Computed values

r²SCAN+rVV10 run on polar orthorhombic Hf0.5Zr0.5O2 with C substituting for 3.12% of the cations, zero external stress, random alloy modelled by one Zr16Hf15CO64 SQS finished: average effective coordination number of C = 3.0, d_mean(C), bond length = 1.289 angstrom, average effective coordination number of Hf = 6.7, d_mean(Hf), bond length = 2.130 angstrom, average effective coordination number of Zr = 6.7, d_mean(Zr), bond length = 2.142 angstrom